Computed values

Compound  Space group  Case  Functional  Remark  Result
orthorhombic NbZr3HfN5  Imm2  +6.75% shear strain between [001] and [010]  r2SCAN meta-GGA  -  calculated band gap 0.00 eV
orthorhombic WTeO6  Cmmm  +1.6% biaxial strain in the (100) plane  DFT (PBEsol)  -  volume 15.0 Å³/atom
trigonal Sn3ZrSe8  P-3m1  -  HSE06+D3(BJ)  -  calculated smallest direct gap 0.895 eV
hexagonal Zn3Cu2AgHf3  P-62m  -  optB88-vdW  doubtful: it includes the strain energy of another functional's geometry  formation energy -0.16 eV/atom
RuGe3O8  Immm  -  r2SCAN meta-GGA  -  density 6.376 g/cm³; mean distance to the nearest neighbour 1.895 Å; lattice constant a 5.911 Å; lattice constant b 6.244 Å; lattice constant c 6.308 Å; mean distance from the Ge site to its 6 nearest neighbours 1.901 Å
tetragonal GaIn3P4  I-42m  -  BEEF-vdW  -  bulk modulus 61 GPa
trigonal SnWS2Se2  P-3m1  -  rev-vdW-DF2  -  volume 21.7 Å³/atom
monoclinic TiNaSe2  C2/c  -  LAK  -  net magnetic moment 0.25 μB/atom
orthorhombic MoCr4Ti2Ta  Pmmm  -  MACE-MPA-0 (machine-learned potential)  -  volume 14.2 Å³/atom
MgInAlSe4  I-4  -  SevenNet-0 (machine-learned potential)  -  elastic constant C44 21.84 GPa; Poisson's ratio (Hill average) 0.270; longitudinal speed of sound in a polycrystal 3.406 km/s; transverse speed of sound in a polycrystal 1.912 km/s; elastic Debye temperature 208.2 K
C8H26Al2N4  P-1  -  HSE06 hybrid DFT  -  calculated smallest direct gap 5.136 eV; hole mass (harmonic mean over directions) 2.817 m_e
monoclinic Nb2TaAsO10  Cm  at 8 GPa  DFT (PBEsol)  -  density 6.057 g/cm³; mean distance to the nearest neighbour 1.823 Å; mean distance from the As site to its 6 nearest neighbours 1.793 Å
Ni10SnSiSe4  Cmmm  -1.6% uniaxial strain along [001]  rev-vdW-DF2  -  volume 14.7 Å³/atom
orthorhombic Cr2IrSbO8  Cmmm  +1.5% uniaxial strain along [001], other dimensions held  r2SCAN meta-GGA  doubtful  net magnetic moment 0.33 μB/atom
trigonal PtTi2S6  P-3m1  on the lattice of Hf2PtS6  r2SCAN+D3(BJ)  doubtful: a control may not isolate what it is meant to, or may not be quite as described  bulk modulus 26 GPa
triclinic CuClI  P1  P1 order with 62% unlike pairs  r2SCAN meta-GGA  doubtful: it includes the strain energy of another functional's geometry  energy relative to the P-1 order with 54% unlike pairs 20.95 meV/atom